Calculated properties

Within r2SCAN+rVV10, the reaction CCTBA → Co2(CO)6* + C6H10* (CCTBA = dicobalt hexacarbonyl tert-butylacetylene) on clean Ru(0001) (cell footprint 1.01 nm²) (remark: crowded by its periodic images; the saddle covers only part of the step; the saddle may be that of another motion) is found to have a Co-C interatomic distance at the TS geometry (min. of 4 bonds broken in the reaction) of 1.94 angstrom, a longest of the 4 scissile Co–C bond lengths in the TS geometry of 2.88 angstrom and a lower bound on ν_imag of the transition state of 154 cm^-1.